Crystal  Symmetry  Case  Theory  Remark  Result
Bi2S3Sb4Te6  Cm  isolated sheet, 2 monolayers  r²SCAN+D3(BJ)  doubtful  EA 4.55 eV
PdPt2  I4/mmm  (110) surface plane, film 9.8 angstroms in thickness  LDA  -  average DOS within approximately ±0.2 eV of the Fermi level 1.862 states/eV per atom
AlGaSe3  Cmc21  isolated sheet, 1 ML  TASK  -  EA 3.23 eV
WIr3  Pm-3m  neutral Ir-on-W antisite, 32-atom cell, W-rich  PBEsol  -  formation energy E_f 1.45 eV
WC-type SeZr  -  (11-20) surface plane, film 5.3 angstroms in thickness  LDA  -  workfunction 4.04 eV
H2NaO4S2  C2  -  HSE06  -  calculated widest gap in the density of states around E_F 5.231 eV; calculated energy gap between occupied and unoccupied states 5.231 eV
Ca5P8  C2/m  K_Ca defect (site 1 of 3), on 1 of 10 sublattice sites  HSE06  -  calculated widest gap in the density of states around E_F 1.830 eV; calculated energy gap between occupied and unoccupied states 0.000 eV
Ga3NbTi4  I4/mmm  -  PET-OMAD-S (machine-learned potential)  without LO-TO splitting  highest-frequency Γ mode without LO–TO splitting 270 cm⁻¹
In2IrLa  Cmcm  (001) surface plane, film 8.1 angstroms in thickness  r²SCAN+SOC  -  calculated electronic band gap 0.00 eV
Ba5Nb4O15  P-3m1  Al_Nb defect (3-fold site), on 1 of 4 sublattice sites  HSE06  -  calculated energy gap between occupied and unoccupied states 1.742 eV; net magnetic moment of the simulation cell (spin only) 2 Bohr magnetons; largest atomic spin magnetic moment 0.607 Bohr magnetons
AuSrZn  Pnma  -  r2SCAN  -  average DOS within approximately ±0.4 eV of the Fermi level 0.551 states/eV per atom
AlRu2Si  P4/mmm  Fe_Ru defect, on 1 of 16 sublattice sites  r2SCAN  -  substitution energy 1.23 eV
AuC2SiV4  P-6m2  -  HSE06  doubtful: it includes the strain energy of another functional's geometry  ΔE_f -0.55 eV per atom
C2N3Nb2Ti3  I4/mmm  P_N defect (next to 2 Nb and 4 Ti), on 1 of 15 sublattice sites  PBEsol  -  average DOS within approximately ±0.4 eV of the Fermi level 0.381 states/eV per atom
Ba2IrRh3Sn4  P-4m2  Ir_i (q = 0) defect, relative to the pure elements, supercell of 30 atoms  r2SCAN  -  formation energy E_f 1.71 eV
Br3NiRb  P63/mmc  (11-20) surface plane, film 14.5 angstroms in thickness  HSE06  not the ground state  EA 3.64 eV